Calculated properties

Formula; Space group; System; Theory; Result
SnSi2Te6; C2/c; temperature: 600, bands: hse06, carriers: holes, doping: 19; AMSET without the carriers' screening of phonons (r²SCAN's bands fitted to HSE06's, without spin-orbit coupling); "μ_p at 600 K from AMSET 14 cm² V⁻¹ s⁻¹; hole mobility μ_h at 600 K along the second-highest-mobility axis (AMSET) 13 cm² V⁻¹ s⁻¹; fraction of hole scattering due to polar phonons in the pure crystal at 600 K 91 %; polar optical phonon scattering rate of holes in the pure crystal at 600 K 117.4 per ps; μ_h (p = 10¹⁹ cm⁻³, 600 K, AMSET) 11 cm² V⁻¹ s⁻¹; p-type conductivity at p = 10¹⁹ cm⁻³ and 600 K (AMSET) 18 S/cm"
Sc8C2N3; C2/m, monoclinic; (001) surface; DFT-r2SCAN; specific surface energy 1.79 J m⁻²